{"compound": "TiSi2", "space_group": "Fddd", "system": "phosphorus interstitial migration, at rest P takes a site of Si and pushes that atom out, with a the shortest axis and c the longest, at the highest saddle for diffusion along [100], P next to 4 Si and 5 Ti, host Si displaced off the lattice sites", "method": "r²SCAN", "d_min(P-Si) [angstrom]": 2.19, "d_min(P-Ti) [angstrom]": 2.50, "off-centre distance of phosphorus from the closest ideal silicon site (vacated) [angstrom]": 0.29}